First-principles data

When a monoclinic AlIn3N3P(010) slab [Cm] (7.1 Å thick layer) is calculated with HSEsol, the calculated band gap is 0.69 eV.
When a monoclinic Au6Pd2Cr(001) slab [C2/m] (18.2 Å thick layer) is calculated with TM (remark: not the ground state), the E_vac − EF is 5.06 eV.
When the (11-20) surface of BaPdSbO6 [P312] (5.3 Å film) is calculated with BLYP, the density of states within about 0.2 eV of the Fermi energy is 0.653 states/eV per atom.
When a neutral Cd monovacancy in orthorhombic Cd2Mg2S3Se [Cmmm] (simulation box of 32 atoms) is calculated with DFT-PBEsol, the density of states within about 0.4 eV of the Fermi energy is 0.345 states/eV per atom.
We ran MACE-MPA-0 (machine-learned potential) on Ag5Al2 [R-3m] and found that its heat of formation is -0.03 eV atom⁻¹.
When Sb at the S position (site 1 of 8) in trigonal SnZr2HfS8 [P3m1] (1 of 24 replaced) is calculated with HSE06+D3(BJ), the calculated occupied-unoccupied gap is 0.000 eV.
We ran DFT-r2SCAN on Ga substituting for Sn in La6SnBi [P4/mmm] (1 in 4) and found that its substitution energy E_sub is 1.03 eV.
We ran DFT-HSE06 on a neutral Te vacancy (site 2 of 2) in Ge3SSeTe [P1] (36-atom cell) and found that its mean outward NN displacement Δr around the defect is -0.213 Å and its largest displacement of a host atom is 1.231 Å.